First-principles data

- the reaction H2O* → OH* + H* on Ir(100): r²SCAN+rVV10//rev-vdW-DF2 (remark: the same calculation in rev-vdW-DF2 missed its lab check) activation barrier relative to the adsorbed reactant 0.77 eV, transition-state level on the energy profile, with the gas-phase reactant as zero 0.05 eV
- Rh(CH3)(PF3)2* → Rh(PF3)2* + CH3* on Rh(100): optB88-vdW//rev-vdW-DF2 (remark: the same calculation in rev-vdW-DF2 missed its lab check; a bond is so stretched that an adsorbate may be little more than its pieces; the barrier may be far too high, as the path may not begin at the reactant's lowest pose) activation barrier relative to the adsorbed reactant 0.34 eV
- the reaction N2H4* → NH2NH* + H* on Mo(110) precovered with 1.1 PhMe per nm², 1.75 nm² cell: r²SCAN+rVV10//rev-vdW-DF2 (remark: the same calculation in rev-vdW-DF2 missed its lab check on clean surfaces' barriers) activation barrier relative to the adsorbed reactant 0.50 eV, ETS − E(separately adsorbed products) 1.94 eV
- surface dissociation step CHCHCHCHCHC* + * → CHCCHCHCHC* + H* on Al/Ru-terminated RuAl(110): r²SCAN+rVV10//rev-vdW-DF2 (remark: the same calculation in rev-vdW-DF2 missed its lab check; the slab's lower magnetic state isn't used) activation barrier relative to the adsorbed reactant 0.62 eV